DFT results

[r2SCAN] Eu2TlIn3 in P3m1: plasma frequency = 1.75 eV, rms Fermi velocity = 4.66 ×10⁵ m/s, resistivity times mean free path = 78.6 ×10⁻¹⁶ Ω m², lowest plasma frequency = 1.29 eV, highest plasma frequency = 1.94 eV, resistivity times mean free path along best axis = 65.2 ×10⁻¹⁶ Ω m²
[r2SCAN] Mg8Zn2Al in Immm: interband ε2 (3 eV) = 6.0, interband ε2 (5 eV) = 1.0
[r2SCAN] Li10PbSi2O10 in C2/m: gap slope with pressure = -5.0 meV/GPa, calculated gap slope with log volume = 0.38 eV, calculated least direct gap slope with log volume = 0.38 eV, hydrostatic bulk modulus = 76.2 GPa
[r2SCAN] Ta4FePt in P4/mcc: states at the Fermi level per eV per atom of its element (Ta 5d) = 0.81, states at the Fermi level per eV per atom of its element (Fe 3d) = 0.64, states at the Fermi level per eV per atom of its element (Pt 5d) = 0.16
[r2SCAN] Tc2As3 in P-1: resistivity times mean free path along worst axis = 117 ×10⁻¹⁶ Ω m²
[r2SCAN+rVV10] Ca6RhPt in Amm2: interband ε2 (3 eV) = 5.0, interband ε2 (5 eV) = 3.0
[r2SCAN] MgAl2TeS6 in C2/c: distance to the next valence band = 0.00 eV
[r2SCAN+rVV10] TlDyCdCl6 in P-31c: hole mass (in the ab plane) = 1.9 m_e, hole mass (along c) = 0.88 m_e
[r2SCAN] SrCu2(BO3)2 in I4/mcm: mean Bader basin volume (Sr) = 16.8 Å³, mean Bader basin volume (Cu) = 12.4 Å³, mean Bader basin volume (B) = 1.6 Å³, mean Bader basin volume (O) = 15.1 Å³
[r2SCAN+rVV10 shifted to the HSE06 gap] RbCaYCl6 in P-31c: onset of direct absorption at 1 per μm = 6.89 eV, calculated onset above band gap = 0.03 eV, onset of direct absorption at 10 per μm = 6.99 eV, direct absorption at 589 nm = 0.00 per μm, efficiency of an ideal solar cell 0.5 μm thick by direct absorption = 0.0 %
[r2SCAN+rVV10] K2DyHoSe4 in P2/m (remark: 4f levels left out): energy above hull = 0.0 meV/atom, density = 5.30 g/cm³
[r2SCAN+rVV10] Hf2AsS2 in R-3m: wavelength (dip in reflectance) = 520 nm, reflectance (dip in reflectance) = 23 %
[r2SCAN] Zr2ZnAl in P4/mmm: states at the Fermi level = 0.82 per eV per atom
[r2SCAN] Ni2FeSi in P4/mmm: electrons per atom (filled shells, Ni 3d) = 8.9, band centre from the Fermi level (filled shells, Ni 3d) = -2.33 eV, electrons per atom (filled shells, Fe 3d) = 6.7, band centre from the Fermi level (filled shells, Fe 3d) = -3.17 eV, electrons per atom (filled shells, Si 3p) = 3.1, band centre from the Fermi level (filled shells, Si 3p) = -4.96 eV
[r2SCAN] Ba10Cu5O17 in P-1: electrons per atom (filled shells, Ba 5p) = 5.8, band centre from the Fermi level (filled shells, Ba 5p) = -11.43 eV, electrons per atom (filled shells, Cu 3d) = 9.1, band centre from the Fermi level (filled shells, Cu 3d) = -3.24 eV, electrons per atom (filled shells, O 2p) = 5.2, band centre from the Fermi level (filled shells, O 2p) = -2.33 eV
[r2SCAN+rVV10] Cs3Ac3ThSe8 in R-3m: electrons per atom (filled shells, Cs 5p) = 6.0, band centre from the valence band top (filled shells, Cs 5p) = -7.58 eV, electrons per atom (filled shells, Ac 6d) = 1.7, electrons per atom (filled shells, Ac 5f) = 0.4, band centre from the valence band top (filled shells, Ac 5f) = -1.77 eV, electrons per atom (filled shells, Th 6d) = 2.2
[r2SCAN+rVV10] C12H40As2Mn3N8S8 in P-1: distance to the next valence band of its spin = 0.12 eV
[r2SCAN] Y3Cu in Immm: absorption of a small sphere in water (400 to 700 nm) = 21 μm²/μm³, absorption of a small sphere in water (700 to 1350 nm) = 8.4 μm²/μm³
[r2SCAN] Pd5GeP in P4/mmm: plasma frequency = 4.23 eV, rms Fermi velocity = 5.08 ×10⁵ m/s, resistivity times mean free path = 15.1 ×10⁻¹⁶ Ω m², lowest plasma frequency = 4.12 eV, highest plasma frequency = 4.45 eV, resistivity times mean free path along best axis = 15.0 ×10⁻¹⁶ Ω m²
[r2SCAN+rVV10] Cs4GeTe6 in P21/c: electron mass (along b) = 0.67 m_e, electron mass (normal to the bc plane) = 1.1 m_e, electron mass (along c) = 1.5 m_e
[r2SCAN] Cu8SiSe6 in Pmn21: mean Bader charge (Cu) = 0.37 e, mean Bader charge (Si) = 2.30 e, mean Bader charge (Se) = -0.88 e
[HSE06] Rb2Y2ZrSe6 in C2/m: calculated least direct gap = 2.76 eV, calculated band gap with spin-orbit coupling = 2.08 eV, calculated least direct gap with spin-orbit coupling = 2.63 eV
[r2SCAN] Rb3KZn2F9 in P-3m1: states at the Fermi level per eV per atom of its element (Zn 3d) = 0.58, states at the Fermi level per eV per atom of its element (F 2p) = 0.31
[r2SCAN] BaLa2VO5 in Immm: mean spins with what they induce (V) = 2.83 μB
[r2SCAN] Sr3CaBi2O9 in P-1: hole mass (along a) = 1.1 m_e, hole mass (at 16° from [111]) = 14 m_e
[r2SCAN] Sc5Mg5Ag2 in C2/m: resistivity times mean free path along worst axis = 19.7 ×10⁻¹⁶ Ω m², spin polarisation of current = -9 %
[r2SCAN+U] MnOF in P41212: energy above hull = 17 meV/atom, density = 4.62 g/cm³
[r2SCAN] Rh2IrO6 in Pnnm: mean Bader charge (Rh) = 1.59 e, mean Bader charge (Ir) = 1.96 e, mean Bader charge (O) = -0.86 e
[r2SCAN] Mg6NiSn in P42cm: mean Bader charge (Mg) = 1.21 e, mean Bader charge (Ni) = -4.46 e, mean Bader charge (Sn) = -2.81 e
[r2SCAN shifted to the HSE06 gap] LaTiSbO6 in P-31c: refractive index at 589 nm (across c) = 2.05, refractive index at 589 nm (along c) = 1.98
[r2SCAN] NpFeRh2 in P4/mmm: formation energy = -0.45 eV per atom
[r2SCAN+U+rVV10] Na2MnAuBr6 in P1: other spins edge below the valence band top = 0.11 eV, other spins edge above the conduction band bottom = 3.01 eV